crystal, system, theory, remark, result
SiH2(NHtBu)2 adsorbed on bare wurtzite ZnO(10-10), "not dissociated, surface concentration 0.54E14 cm-2", rev-vdW-DF2//r²SCAN+rVV10, "not checked against measurements; at best metastable, as a reacted form is lower in r2SCAN+rVV10", adsorption energy E_ads (negative = exothermic) -2.65 eV
Al(C2H5)3 adsorbed on Al/Sc-terminated Al3Sc(111) precovered with 2.5 (MeCp) per nm², 2.03 nm² cell, RPBE//rev-vdW-DF2, the same calculation in rev-vdW-DF2 missed its lab check on clean surfaces; the surface itself rearranges; may include a further rebuilding of the surface, E_ads (negative if bound) 0.34 eV
CHCCHO* on Rh(100), -, optB88-vdW//rev-vdW-DF2, the same calculation in rev-vdW-DF2 missed its lab check, "E_ads (negative if bound) -3.88 eV; ΔE_form with CH4, H2O and H2 gases as the energy reference 2.90 eV"
MoOCl4 on Si/Mo(321) at an Si precoverage of 5.4 atoms/nm², 1.11 nm² surface supercell, r²SCAN+rVV10//rev-vdW-DF2, the same calculation in rev-vdW-DF2 missed its lab check on clean surfaces; it may split as it lands, E_ads (negative if bound) -4.79 eV; adsorption energy difference from the bare surface (positive if weaker) 2.80 eV
(CH3)3CNH2 adsorbed on the (0001) surface of ruthenium precovered with 0.6 p-cymene per nm², "1.59 nm² cell, cymene: p-cymene", r²SCAN+rVV10//rev-vdW-DF2, the same calculation in rev-vdW-DF2 missed its lab check on clean surfaces, E_ads (negative if bound) -1.45 eV
Al(CH3)3* on Pt(111), -, rev-vdW-DF2, this method missed its lab check; a bond is so stretched that an adsorbate may be little more than its pieces, E_ads (negative if bound) -2.73 eV; formation energy referenced to solid Al and gas-phase CH4 and H2 -0.72 eV
"adsorption structure of N2H4 on bare, non-hydroxylated m-HfO2(001)", "not dissociated, surface concentration 0.95E14 cm-2", rev-vdW-DF2//r²SCAN+rVV10, "the surface is metastable, as it has a lower form", adsorption energy E_ads (negative = exothermic) -1.87 eV
"SiH2Cl2 adsorbed on fluorinated hexagonal La2O3(0001), with 15.0 F per nm²", "coverage 0.83 per nm², intact", ωB97M-V//r²SCAN+rVV10, "not checked against measurements; one of several forms of this termination; the surface is metastable, as it has a lower form", adsorption energy E_ads (negative = exothermic) -0.63 eV
surface-bound N(CH3)3 on aluminum-terminated Ni2Al3(10-11), -, optB88-vdW//rev-vdW-DF2, the same calculation in rev-vdW-DF2 missed its lab check, "E_ads (negative if bound) -1.15 eV; ΔE_form with CH4, NH3 and H2 gases as the energy reference 1.46 eV"
"OH adsorbed on fluorinated bixbyite In2O3(111), with 10.1 F per nm²", "coverage 0.56 per nm², intact", RPBE-D3//r²SCAN+rVV10, not checked against measurements; one of several forms of this termination; a bond of the surface opens, adsorption energy E_ads (negative = exothermic) -0.89 eV
AlH2F adsorbed on Al-terminated D023-ZrAl3(110), -, r²SCAN+rVV10//rev-vdW-DF2, the same calculation in rev-vdW-DF2 missed its lab check, E_ads (negative if bound) -2.32 eV; formation energy referenced to solid Al and gas-phase HF and H2 -2.65 eV
adsorbed CH4 on the Si-terminated tetragonal-phase MoSi2(112) slab with a preadsorbed CH3 coverage of 6.5 nm⁻², 1.24 nm² surface supercell, rev-vdW-DF2, this method missed its lab check on clean surfaces; the surface itself rearranges; the layer has a lower arrangement that the search missed; may include a further rebuilding of the surface, E_ads (negative if bound) -0.13 eV; adsorption energy difference from the bare surface (positive if weaker) 0.01 eV
H2O on Cl/Ir(111) at an Cl precoverage of 7.8 atoms/nm², 1.03 nm² surface supercell, optB88-vdW//rev-vdW-DF2, "the same calculation in rev-vdW-DF2 missed its lab check on clean surfaces; the layer rearranges into a higher form than its reference, and a lower one may exist; the search may have missed a lower arrangement of the layer", E_ads (negative if bound) -0.87 eV; adsorption energy difference from the bare surface (positive if weaker) -0.34 eV
Cu(P(CH3)3)(acac) adsorbed on Al/Cu-terminated η2-CuAl(001) (axes b < c < a), acac: acetylacetonate, r²SCAN+rVV10//rev-vdW-DF2, the same calculation in rev-vdW-DF2 missed its lab check, "E_ads (negative if bound) -3.60 eV; E_form (ref. Cu(s), CH4(g), H2O(g), PH3(g), H2(g)) 4.30 eV"
"RuCp2 adsorbed on GaN(10-10), with one NH2 on each top Ga and one H on each top N", "not dissociated, surface concentration 1.01E14 cm-2", ωB97M-V//r²SCAN+rVV10, not checked against measurements, adsorption energy E_ads (negative = exothermic) -0.69 eV
"atomic Cl on CsCl-type RuSi (110), Ru/Si termination, F precoverage 12.3 nm⁻²", 0.97 nm² surface supercell, RPBE//rev-vdW-DF2, the same calculation in rev-vdW-DF2 missed its lab check on clean surfaces; the surface itself rearranges; the layer rearranges into a lower form than its reference; the layer has a lower arrangement that the search missed; may include a further rebuilding of the surface, E_ads (negative if bound) -2.19 eV
"SiH2I2(ads) on NiSi2(111) (Si-term., 1.7 PF3/nm² preadsorbed)", 1.15 nm² surface supercell, optB88-vdW//rev-vdW-DF2, the same calculation in rev-vdW-DF2 missed its lab check on clean surfaces; an adsorbed state may be short-lived, E_ads (negative if bound) -0.75 eV; adsorption energy difference from the bare surface (positive if weaker) -0.10 eV
CoCp2 adsorbed on amorphous Al2O3 with 7.2 F per nm², "not dissociated, surface concentration 0.90E14 cm-2", r²SCAN+rVV10, "not checked against measurements; one small patch, and a learned potential made the glass; the surface is metastable, as it has a lower form", adsorption energy E_ads (negative = exothermic) -1.31 eV
Al(CH3CH(CH2)CH3)I2 adsorbed on Al/Cu-terminated θ-CuAl2(101), -, r²SCAN+rVV10//rev-vdW-DF2, "the same calculation in rev-vdW-DF2 missed its lab check; some starts fell apart, so it may be short-lived", "E_ads (negative if bound) -2.17 eV; formation energy taking Al(s), CH4(g), HI(g) and H2(g) as the reference states -1.33 eV"
"SiH3N(CH3)2/NiSi(111) adsorption system (Ni/Si-terminated, 3.5 N(CH3)2/nm² preadsorbed)", 1.16 nm² surface supercell, optB88-vdW//rev-vdW-DF2, the same calculation in rev-vdW-DF2 missed its lab check on clean surfaces; an adsorbed state may be short-lived, E_ads (negative if bound) -0.53 eV
"SiH3N(CH3)2/IrSi(011) (b < a < c setting, Si-terminated) with 19.1 Ir/nm² preadsorbed", 1.57 nm² surface supercell, rev-vdW-DF2, this method missed its lab check on clean surfaces; it may split as it lands, E_ads (negative if bound) -1.62 eV
"CF2 adsorbed on bare Ge(111), with adatoms and rest atoms (2×2)", "not dissociated, surface concentration 0.60E14 cm-2", HSE06-D3//r²SCAN+rVV10, "the same calculation in r2SCAN+rVV10 missed its lab check; at best metastable, as a reacted form is lower in r2SCAN+rVV10; a bond of the surface opens", adsorption energy E_ads (negative = exothermic) -1.92 eV
EtOH adsorbed on amorphous Ta2O5 with 4.7 OH per nm², "not dissociated, surface concentration 0.79E14 cm-2", ωB97M-V//r²SCAN+rVV10, "not checked against measurements; one small patch, and a learned potential made the glass; the surface is metastable, as it has a lower form", adsorption energy E_ads (negative = exothermic) -1.06 eV
atomic I adsorbed on Si-terminated MnP-type RhSi(011) (axes b < a < c) precovered with 12.6 Si per nm², 1.58 nm² cell, r²SCAN+rVV10//rev-vdW-DF2, the same calculation in rev-vdW-DF2 missed its lab check on clean surfaces; the search may have missed a lower arrangement of the layer, E_ads (negative if bound) -2.66 eV; adsorption energy difference from the bare surface (positive if weaker) -0.06 eV
"SiH2I2 on the unhydroxylated, clean rutile TiO2(110) slab", "not dissociated, surface concentration 0.87E14 cm-2", r²SCAN+rVV10, "not checked against measurements; depends on the slab's thickness; at best metastable, as a reacted form is lower in r2SCAN+rVV10", adsorption energy E_ads (negative = exothermic) -0.90 eV
"acetylacetone (enol) adsorbed on hydroxylated monoclinic ZrO2(-111), with 2.3 terminal OH, 2.3 bridging OH and 2.3 H2O per nm²", "not dissociated, surface concentration 0.75E14 cm-2", r²SCAN+rVV10, "not checked against measurements; at best metastable, as a reacted form is lower in r2SCAN+rVV10", adsorption energy E_ads (negative = exothermic) -1.25 eV
Co(iPr-amd)2 adsorbed on Si-terminated CoSi2(111) precovered with 2.0 N(CH3)2 per nm², "1.49 nm² cell, iPr-amd: N,N'-diisopropylacetamidinate", r²SCAN+rVV10//rev-vdW-DF2, "the same calculation in rev-vdW-DF2 missed its lab check on clean surfaces; may be bound too weakly, as this method favours another spin", E_ads (negative if bound) -0.99 eV
TiCl4 adsorbate on the Si termination of TiSi2(111) (C54 structure) with an existing hydrogen adlayer of 17.6 atoms nm⁻², 1.36 nm² surface supercell, rev-vdW-DF2, this method missed its lab check on clean surfaces; the surface itself rearranges; the layer has a lower arrangement that the search missed; the search may have missed a lower arrangement of the layer; may include a further rebuilding of the surface, E_ads (negative if bound) -0.42 eV
CH3 on the Al-terminated (110) surface of Al3Ta precovered with 7.2 Br/nm², 1.4 nm² surface supercell, RPBE//rev-vdW-DF2, the same calculation in rev-vdW-DF2 missed its lab check on clean surfaces; the surface itself rearranges; the layer rearranges into a lower form than its reference; may include a further rebuilding of the surface, E_ads (negative if bound) -1.16 eV; adsorption energy difference from the bare surface (positive if weaker) 0.63 eV
"Al(CH3)2Cl/IrAl(110) adsorption system (Al/Ir-terminated, 2.9 PF3/nm² preadsorbed)", 1.02 nm² surface supercell, rev-vdW-DF2, this method missed its lab check on clean surfaces; a bond is so stretched that an adsorbate may be little more than its pieces; it may split as it lands, E_ads (negative if bound) -1.66 eV; adsorption energy difference from the bare surface (positive if weaker) 0.27 eV
"SiH4 adsorbed on the F-precovered (16.9 nm⁻²), Si-terminated (112) surface of tetragonal WSi2", 1.24 nm² surface supercell, RPBE//rev-vdW-DF2, the same calculation in rev-vdW-DF2 missed its lab check on clean surfaces; the surface itself rearranges; the layer has a lower arrangement that the search missed; may include a further rebuilding of the surface, E_ads (negative if bound) 0.11 eV; adsorption energy difference from the bare surface (positive if weaker) 0.01 eV
MoO2Cl2/TiC(100) adsorption system with a bare substrate, "not dissociated, surface concentration 0.82E14 cm-2", r²SCAN+rVV10, this method missed its lab check, adsorption energy E_ads (negative = exothermic) -3.62 eV